Computed values

| formula | space group | case | functional | remark | result |
|---|---|---|---|---|---|
| SnPb2TeO4Br2 | Amm2 | -2.4% biaxial strain in the (100) plane | DFT-PBEsol | - | direction-averaged hole mass mh (harmonic mean) 0.851 m₀; strain energy 7.701 meV per atom; mean biaxial stress (tension positive) -2.778 GPa |
| HgZnSSe | P3m1, no. 156 | ε_biax = -1.5% in the (10-10) plane | TASK | - | direction-averaged hole mass mh (harmonic mean) 0.347 m₀ |
| Pb2STe | R3m, no. 160 | ε_biax = -1% in the (0001) plane | DFT-r2SCAN | - | direction-averaged hole mass mh (harmonic mean) 0.151 m₀; strain energy 1.440 meV per atom; mean biaxial stress (tension positive) -0.744 GPa |
| TiHfPb2O6 | Fm-3m, no. 225 | - | MS1 | - | direction-averaged hole mass mh (harmonic mean) 0.455 m₀ |
| NiRb2Cl5 | I4mm, no. 107 | - | DFT-PBEsol | - | direction-averaged hole mass mh (harmonic mean) 1.835 m₀; GH 6.71 GPa; polycrystalline Young's modulus (Hill) 17.29 GPa; C11 21.15 GPa; C12 8.70 GPa; C13 10.69 GPa |
| Ca2Bi2O7 | C2/m | - | vdW-DF-cx | doubtful | direction-averaged hole mass mh (harmonic mean) 2.932 m₀ |
| K2Fr4ICl5 | P-3m1, no. 164 | at 6 GPa | DFT-PBEsol | - | direction-averaged hole mass mh (harmonic mean) 0.972 m₀ |
| TiBa2O2S2 | P2_1/m, no. 11 | - | DFT-PBEsol | doubtful | direction-averaged hole mass mh (harmonic mean) 1.684 m₀ |
| CBr4 | Cmc21 | - | rev-vdW-DF2 | - | direction-averaged hole mass mh (harmonic mean) 1.529 m₀ |
| HfO3 | Cmcm, no. 63 | ε_biax = +1% in the (010) plane | MS0 | doubtful | direction-averaged hole mass mh (harmonic mean) 3.440 m₀ |
| C16H2Br2F10N4 | P-1, no. 2 | at 6 GPa | AM05 | - | direction-averaged hole mass mh (harmonic mean) 1.917 m₀ |
| MnGeF4 | C2/c, no. 15 | - | DFT-HSE06 | - | direction-averaged hole mass mh (harmonic mean) 2.454 m₀; highest spin moment of any atom 4.431 μ_B |